LiAg5Br6 (P3m1, trigonal) was studied in HSE06 with spin-orbit coupling, where its theoretical bandgap equals 2.2 eV. NaMg2GaTe4 (Pnma, orthorhombic) was studied in the study of doping limits (r²SCAN+rVV10, against HSE06's band edges), where its E_CBM − E_pin for n-type doping equals 0.80 eV, its p-type Fermi-level pinning energy above the valence-band maximum equals 0.82 eV and its lower of the two doping limits, each measured into the gap from its band edge equals 0.80 eV. Within r2SCAN meta-GGA, Ta6W5Pb2 (I4/mmm) is found to have a volume of 19 Å³/atom. Within r²SCAN+U+rVV10, LiCa2Mg12Ni4AlO20 (Cm, monoclinic) is found to have a highest magnetic moment on any atom of 1.65 μ_B, a saturation magnetisation μ_0M_s of 0.00 T and an energy of the lowest non-ferromagnetic order relative to the ferromagnetic state of -109 meV per magnetic atom.